Formula & Space group & Case & Theory & Result \\
\hline
Hg2GeSe4 & I-4 & - & HSE06+D3 & enthalpy of formation -0.32 eV per atom \\
3R-CS$_2$Ta$_2$ & No. 166 & - & r²SCAN+D4 & K$_0$ 70 GPa \\
SiSe2 & P21/c & Sb on Se's site & the study of a defect (r²SCAN+rVV10, along one configuration coordinate) & full width at half height of the defect luminescence band at 300 K 0.28 eV; total Huang-Rhys (HR) factor of the defect centre 4.9 \\
rhombohedral BiO$_3$Tl & No. 161 & - & HSE06 with spin-orbit coupling where it matters, at 300 K & electron density-of-states effective mass (HSE06) 3.27 m_0 \\
monoclinic S$_3$Sc$_4$Se$_2$ (2 0 1) & No. 12 & - & DFT-r2SCAN & E$_{vac}$ − E$_F$ 3.74 eV \\
B2 TiCo & Pm-3m & no spin & DFT-r2SCAN & D$_{calc}$ 6.90 g cm⁻³; atomization energy per atom 4.95 eV per atom; electronic density of states at the Fermi level N(E$_F$) 1.413 per eV per atom \\
rhombohedral MgO$_6$Ti$_2$Zn & No. 146 & - & r²SCAN+rVV10 & K$_0$ 190 GPa \\
hexagonal Ru$_5$W & No. 189 & - & DFT-r2SCAN & D$_{calc}$ 13.75 g cm⁻³; energy relative to competing phases 20 meV atom⁻¹; atomization energy per atom 6.60 eV per atom; electronic density of states at the Fermi level N(E$_F$) 0.73 per eV per atom \\
orthorhombic BaKO$_4$P & No. 62 & - & DFT-HSE06 & calculated minimum vertical gap between the valence and conduction bands 7.03 eV \\
tetragonal HfNbSn & No. 139 & face: (1 1 2) & DFT-r2SCAN & (112) surface energy (lowest-energy termination) 1.51 J m⁻²; work function Φ of the (112) surface (lowest-energy termination) 4.31 eV \\
cubic Mg$_3$S$_{16}$SrZn$_{12}$ (2 1 1) & No. 217 & - & DFT-r2SCAN & specific surface energy 0.68 J m⁻² \\
tetragonal Ag$_{16}$Al$_8$BGa$_7$Se$_{32}$ & No. 82 & - & HSEsol & calculated band gap with SOC 1.80 eV; D$_{calc}$ 5.44 g cm⁻³; energy relative to competing phases 6 meV atom⁻¹ \\
BaSeO4 & Pnma & - & DFT-r2SCAN & calculated bandgap 4.87 eV \\
orthorhombic Cl$_4$CuLiMn & No. 74 & - & r²SCAN+U+rVV10 & K$_0$ 47 GPa \\
trigonal MgO$_2$Sr & No. 152 & ion: O, by: vacancy, directions: 1 & r²SCAN (on a learned potential's structures, which DFT didn't relax again where its forces were small, with any size correction from that potential's own relaxations) & E$_m$(V_O) along the lowest-barrier path 0.77 eV \\
zinc-blende ZnS & F-43m & - & HSE06 with spin-orbit coupling where it matters, at 300 K & HSE06 density-of-states hole mass m$_{dh}$ 1.45 m_0 \\